Computed values

According to r2SCAN+rVV10, the (100) surface of K2CuVS4 in Fddd (6.7-Å-thick slab) has a maximum spin magnetic moment on a single atom of 1.951 μ_B.

At the PBEsol+DMFT level, the (10-10) surface of Mn5Co in P-62m (3.7-Å-thick slab) shows a largest lasting magnetic moment of any d shell in the paramagnetic regime of 2.949 μ_B and a maximum equal-time d-shell moment of 3.281 μ_B.

According to PBEsol+D3, AgInSeSO8 in Cm has an electron effective mass of 0.45 m_e.

At the N12 level, Si substituting for Al (site 2 of 2) in Sc2InAl3N6 in P-3m1 (1 in 12) shows a ΔE_sub of 1.44 eV.

At the DFT-PBEsol level, Al_Ga in YAu2Ga2 in I4/mmm (1 of 10 replaced) shows a ΔE_sub of -0.29 eV.

At the DFT-PBEsol level, the (110) surface of LiTiSi2O6 in C2/c (12.6-Å-thick slab) shows a surface energy γ of 0.89 J m⁻².

At the DFT-r2SCAN level, Al_i^{×} in orthorhombic YPdAl (cell size N_atoms = 24) shows a density of states N(E) averaged over approximately EF ± 0.4 eV of 0.504 states/eV per atom.

At the DFT-HSE06 level, Au_Cd (site 1 of 4) in Cd2Zn2S3Se in R3m (1 of 12 replaced) shows a computed largest spacing between adjacent energy levels near the Fermi level of 1.491 eV and a computed gap between the highest occupied and lowest unoccupied levels of 0.000 eV.

According to HSE03, Li substituting for Mg in Mg3Ir2CuIn3 in P-62m (1 in 9) has a density of states N(E) averaged over approximately EF ± 0.4 eV of 0.328 states/eV per atom.

According to DFT-HSE06, the (101) surface of Ti2RuNi2Al5 in P4/mmm (11.4-Å-thick slab) has a computed energy gap of 0.00 eV.

At the DFT-HSE06 level, Rh_Ru in RuSn2 in I4/mcm (1 of 8 replaced) shows a density of states N(E) averaged over approximately EF ± 0.4 eV of 0.419 states/eV per atom.

According to DFT-r2SCAN, CrMnRuAs in F-43m has a cell length a of 6.134 Å, a density ρ of 8.143 g/cm³, a mean nearest-neighbor separation of 2.656 Å and a smallest interatomic separation of 2.656 Å.

At the DFT-r2SCAN level, the (110) surface of Ca3Pd4Bi2 in C2/m (8.4-Å-thick slab) shows a surface energy γ of 0.86 J m⁻².

According to SevenNet-l3i5 (machine-learned potential), Bi substituting for Mn in hexagonal MnCoGe in P63/mmc (1 in 12) has a ΔE_sub of 3.08 eV.

According to DFT-r2SCAN, the (010) surface of Li3BrI2 in Imm2 (13.1-Å-thick slab) has an ionization potential of 7.00 eV.

According to DFT-HSE06, Co5Ag3 in P1 (remark: doubtful: the cells may be in different spin or electronic states, so their differences needn't come from the stated change) has a density of states N(E) averaged over approximately EF ± 0.4 eV of 0.290 states/eV per atom, a degree of spin polarisation around EF of -24.63 % and a maximum spin magnetic moment on a single atom of 2.216 μ_B.

At the DFT-PBEsol level, Ge_Mn in Li2MnBr5 in Cm (1 of 4 replaced) shows a ΔE_sub of 0.89 eV.

According to DFT-PBEsol, Zn_Cd in Pb2CdSn3S6 in P-1 (1 of 4 replaced) has a ΔE_sub of 0.10 eV.

According to HSE06+D3(BJ), Sc_Mo (site 1 of 2) in Mo2V2S7Se in P3m1 (1 of 6 replaced) has a density of states N(E) averaged over approximately EF ± 0.4 eV of 0.106 states/eV per atom, a degree of spin polarisation around EF of 1.73 %, a total spin moment per cell of 6.054 μ_B and a maximum spin magnetic moment on a single atom of 1.051 μ_B.

According to r2SCAN+SOC, V_Ag^{×} in Ca3Pd2Ag in P4/mmm (24-atom cell, μi = μi(pure element)) (remark: doubtful: it includes the strain energy of another functional's geometry) has an energy of formation of 0.63 eV.

According to DFT-PBEsol, the (111) surface of AuCu3-type YbIn3 (13.2-Å-thick slab) has an electron work function of 3.85 eV.

At the r2SCAN+D3(BJ) level, InBNP in Cm shows a density of states N(E) averaged over approximately EF ± 0.2 eV of 0.222 states/eV per atom.

According to SevenNet-l3i5 (machine-learned potential), Cd_Li in LiCaSb in Pnma (1 of 8 replaced) has a ΔE_sub of 0.88 eV.

According to r2SCAN+SOC, Ta3Mo5 in Im-3m has a density of states N(E) averaged over approximately EF ± 0.4 eV of 0.555 states/eV per atom.

At the DFT-r2SCAN level, Al_Ni (site 1 of 5) in Fe3Ni5 in R3m (Al doping level: 5%) shows a density of states N(E) averaged over approximately EF ± 0.4 eV of 0.891 states/eV per atom, a degree of spin polarisation around EF of -67.51 %, a total spin moment per cell of 45.1 μ_B and a maximum spin magnetic moment on a single atom of 2.800 μ_B.

According to DFT-HSE06, the (010) surface of PtNi2Ag3O6 in C2/m (13.5 Å film) has a magnetic moment per atom of 0.25 μB per atom.

According to PET-MAD-S 1.6 (machine-learned potential), Zr2NbTe6 in C2/m (remark: doubtful: it includes the strain energy of another functional's geometry) has a formation enthalpy of -0.87 eV/atom.

According to DFT-HSE06, Ge_Ir (site 1 of 2) in TaIr in Pmma (1 of 12 replaced) has a ΔE_sub of 1.30 eV.

At the DFT-HSE06 level, the (001) surface of orthorhombic perovskite ZnGeO3 (7.5-Å-thick slab) shows a conduction band minimum below the vacuum level of 4.90 eV.

According to DFT-r2SCAN, Mg2ZnCd3Se4Te2 in Cm has a cell volume per atom of 28.9 Å^3/atom.

At the DFT-PBEsol level, the (100) surface of AgAl3 in Pmmn (8.7 Å film) shows an electron work function of 4.05 eV.

At the DFT-r2SCAN level, the (101) surface of IrCoGe4 in P4/mmm (13.3-Å-thick slab) (remark: doubtful: the cells may differ in a second way, such as a distortion that only some of them made, so their differences needn't come from the stated change) shows a surface energy γ of 0.89 J m⁻².